{"compound": "Mn", "space_group": "Fm-3m", "system": "(311) surface plane, 13.6 Å film", "method": "r2SCAN", "remark": "doubtful", "density of states within about 0.2 eV of the Fermi level [states/eV per atom]": 1.319}
{"compound": "HfTe2", "space_group": "P-3m1", "system": "atomically thin sheet, 1 layer", "method": "PW91", "density of states within about 0.2 eV of the Fermi level [states/eV per atom]": 0.294}
{"compound": "Al3Ce", "system": "slab model of the (111) surface, about 10 Å thick", "method": "PBEsol", "density of states within about 0.2 eV of the Fermi level [states/eV per atom]": 1.661}
{"compound": "La2Sb", "space_group": "I4/mmm", "system": "(100) surface plane, 4.7 Å film", "method": "r2SCAN", "density of states within about 0.2 eV of the Fermi level [states/eV per atom]": 1.710}
{"compound": "fluorite-type Al2Pt", "system": "(110) surface plane, 16.8 Å film", "method": "PBEsol", "density of states within about 0.2 eV of the Fermi level [states/eV per atom]": 0.457}
{"compound": "Al2CoNi", "space_group": "P4/mmm", "method": "WC", "density of states within about 0.2 eV of the Fermi level [states/eV per atom]": 0.563, "mean Fermi velocity [10⁵ m/s]": 3.571}
{"compound": "Ta2Nb3CN4", "space_group": "I4/mmm", "system": "(110) surface, 6.6 Å film", "method": "PBE", "density of states within about 0.2 eV of the Fermi level [states/eV per atom]": 0.589}
{"compound": "Ti", "space_group": "Fm-3m", "system": "(001) surface, 10.3 Å film", "method": "PW91", "density of states within about 0.2 eV of the Fermi level [states/eV per atom]": 1.991}
{"compound": "AgCeSb2", "space_group": "P4/nmm", "system": "(100) surface plane, 4.4 Å film", "method": "PBEsol", "density of states within about 0.2 eV of the Fermi level [states/eV per atom]": 1.888, "largest spin moment on one atom [μB]": 0.834}
{"compound": "CrB", "space_group": "Cmcm", "system": "(001) surface, 8.7 Å film", "method": "PBEsol", "density of states within about 0.2 eV of the Fermi level [states/eV per atom]": 0.749, "spin polarisation near the Fermi level [%]": 13.60}
{"compound": "B2FeNi", "space_group": "Pmn2_1", "system": "(100) surface plane, 6.1 Å film", "method": "r2SCAN", "remark": "doubtful", "density of states within about 0.2 eV of the Fermi level [states/eV per atom]": 0.434}
{"compound": "FeSb2", "space_group": "Pnnm", "system": "(001) surface plane, 7.8 Å film", "method": "PBE", "remark": "doubtful", "density of states within about 0.2 eV of the Fermi level [states/eV per atom]": 1.065}
{"compound": "1T-S2Ta", "space_group": "P-3m1", "method": "LDA", "density of states within about 0.2 eV of the Fermi level [states/eV per atom]": 0.471, "mean Fermi velocity [10⁵ m/s]": 5.550}
{"compound": "TiMoCoAu", "space_group": "P4mm", "system": "(110) surface, 6.7 Å film", "method": "PBE", "density of states within about 0.2 eV of the Fermi level [states/eV per atom]": 1.310}
{"compound": "AgCuSn", "space_group": "I4/mmm", "system": "(001) surface plane, 6.6 Å film", "method": "PBEsol", "remark": "doubtful", "density of states within about 0.2 eV of the Fermi level [states/eV per atom]": 0.419}
{"compound": "Cr3S4-type Co3Se4", "system": "(001) surface plane, 15.8 Å film", "method": "PBEsol", "density of states within about 0.2 eV of the Fermi level [states/eV per atom]": 0.831, "spin polarisation near the Fermi level [%]": -6.15, "largest spin moment on one atom [μB]": 0.537}
{"compound": "FeNi", "space_group": "R-3m", "system": "(10-10) surface plane, 5.7 Å film", "method": "PBEsol", "density of states within about 0.2 eV of the Fermi level [states/eV per atom]": 1.138, "spin polarisation near the Fermi level [%]": -71.16, "largest spin moment on one atom [μB]": 2.851}
{"compound": "Mo", "system": "(111) surface plane, 4.5 Å film", "method": "PBEsol", "remark": "doubtful", "density of states within about 0.2 eV of the Fermi level [states/eV per atom]": 0.648}
{"compound": "HfN2Zr", "space_group": "P4/mmm", "system": "(110) surface plane, 6.8 Å film", "method": "optB88-vdW", "density of states within about 0.2 eV of the Fermi level [states/eV per atom]": 0.376}
{"compound": "YHfCoNi", "space_group": "Pmc21", "system": "(010) surface, 5.1 Å film", "method": "PBE", "density of states within about 0.2 eV of the Fermi level [states/eV per atom]": 0.798}
{"compound": "B2CoNi", "space_group": "P2_1/m", "system": "(001) surface plane, 5.3 Å film", "method": "r2SCAN", "density of states within about 0.2 eV of the Fermi level [states/eV per atom]": 0.665}
{"compound": "AgTi2", "space_group": "I4/mmm", "system": "(001) surface plane, 17.9 Å film", "method": "LDA", "density of states within about 0.2 eV of the Fermi level [states/eV per atom]": 1.284}
{"compound": "TaNbN2", "space_group": "Imm2", "system": "(100) surface, 7.3 Å film", "method": "PBEsol", "density of states within about 0.2 eV of the Fermi level [states/eV per atom]": 0.508}
{"compound": "hcp Cd", "method": "PBE", "remark": "doubtful", "density of states within about 0.2 eV of the Fermi level [states/eV per atom]": 0.259, "mean Fermi velocity [10⁵ m/s]": 12.93}
{"compound": "fluorite-type CoSi2", "system": "(110) surface plane, 5.6 Å film", "method": "PBE", "density of states within about 0.2 eV of the Fermi level [states/eV per atom]": 0.499}
{"compound": "VNbN2", "space_group": "P3m1", "system": "(11-20) surface, 9.3 Å film", "method": "PBE", "density of states within about 0.2 eV of the Fermi level [states/eV per atom]": 0.754}
{"compound": "NbMoSe4", "space_group": "Cm", "method": "vdW-DF-cx", "density of states within about 0.2 eV of the Fermi level [states/eV per atom]": 0.596}
{"compound": "CHf4N", "space_group": "Cmmm", "system": "(010) surface plane, 3.8 Å film", "method": "r2SCAN+rVV10", "density of states within about 0.2 eV of the Fermi level [states/eV per atom]": 0.928}
{"compound": "Li2Zn", "space_group": "R3m", "method": "PBEsol", "density of states within about 0.2 eV of the Fermi level [states/eV per atom]": 0.386, "mean Fermi velocity [10⁵ m/s]": 8.679}
{"compound": "NiAs-type PbPt", "system": "(10-10) surface plane, 7.5 Å film", "method": "PBE", "density of states within about 0.2 eV of the Fermi level [states/eV per atom]": 0.599}
{"compound": "FeMnNiPt", "space_group": "R3m", "system": "(11-20) surface plane, 6.7 Å film", "method": "PBEsol", "remark": "not the ground state", "density of states within about 0.2 eV of the Fermi level [states/eV per atom]": 1.111, "spin polarisation near the Fermi level [%]": -6.35, "largest spin moment on one atom [μB]": 3.847}
{"compound": "CGe3", "space_group": "P3m1", "method": "PBE", "density of states within about 0.2 eV of the Fermi level [states/eV per atom]": 0.138}